First-principles data

The reaction O-H* + Ru(C6H6)(chd) → O-Ru(chd)(C6H6·H)* (Ru(C6H6)(chd) = (benzene)(1,3-cyclohexadiene)ruthenium) on amorphous WO₃ surface bearing 4.1 OH groups per square nanometer, a model of the native oxide on W metal (1.46 nm² surface unit cell) was studied in r2SCAN+rVV10 (remark: one patch of a glass that a learned potential made), where its length of the H-C bond created by the reaction, measured in the product equals 1.09 Å and its length of the Ru-O bond created by the reaction, measured in the product equals 2.17 Å.